Computed values

* Zn2SnO4 (P4122) with a 6.25% Ta fraction on the Sn sublattice (7.7×10²⁰ cm⁻³), non-SOC calculation, ordered array of neutral impurities, host at its undoped r2SCAN lattice constants: LAK on r²SCAN geometries (remark: not checked against measurements) E_F − E_C 0.920 eV
* Zn2SnO4 (P4122) with a 3.12% Sb fraction on the Zn sublattice (7.7×10²⁰ cm⁻³), ordered neutral dopants, site CN = 4 (O neighbors), undoped-host lattice (r2SCAN), site sym. 2, w/o SOC: TASK on r²SCAN geometries (remark: not checked against measurements; the Fermi level is uncertain) E_F − E_C 0.727 eV
* Se-site-doped ZnSe (F-43m) with 6.9×10²⁰ Cl atoms per cm³ (3.12% of that sublattice), non-SOC calculation, ordered array of neutral impurities, host at its undoped r2SCAN lattice constants: TASK on r²SCAN geometries (remark: not checked against measurements) ε_F − ε_c for rigid undoped-host bands at matched electron concentration 1.035 eV, D(E_F) for rigid bands of the pure host at matched electron density 2.1e+21 per eV per cm³
* Lu-doped InGaZnO4 (R3m, 11.1% of Zn sites substituted, 1.4×10²¹ cm⁻³), Ga and Zn on separate crystal planes, periodically arranged neutral dopants, cell fixed to the undoped r2SCAN one, spin-orbit interaction omitted: DFT-r2SCAN (remark: not checked against measurements) E_F − E_C 1.319 eV
* crystalline InGaZnO4 (R3m) containing 4.9×10²⁰ cm⁻³ of substitutional Nb on 4% of the Ga positions, crystal with separate Ga and Zn layers, neutral dopants in a periodic supercell, undoped r2SCAN lattice parameters, C_s site symmetry, without SOC: DFT-r2SCAN (remark: not checked against measurements) Fermi level relative to the conduction band minimum of the undoped host at the same electron concentration with a jellium background 1.140 eV
* SiC (polytype 3C, space group F-43m, dopant O, C-site dopant occupancy 3.12%, concentration 1.5×10²¹ cm⁻³), neutral dopants in a periodic supercell, lattice constants fixed at the undoped r2SCAN values, 3m site symmetry, without SOC: LAK on r²SCAN geometries (remark: not checked against measurements; another form is close in energy, and other methods may prefer it) ε_F − ε_c for rigid undoped-host bands at matched electron concentration 0.940 eV, D(E_F) for rigid bands of the pure host at matched electron density 5.6e+21 per eV per cm³
* InGaZnO4 (R3m) with Ta on 11.1% of the Ga sites (1.4×10²¹ cm⁻³), crystal with Ga and Zn in separate layers, periodic array of neutral dopants, at the undoped r2SCAN lattice, site symmetry m, no spin-orbit coupling: DFT-r2SCAN (remark: not checked against measurements; another form is close in energy, and other methods may prefer it) E_F − E_C 1.800 eV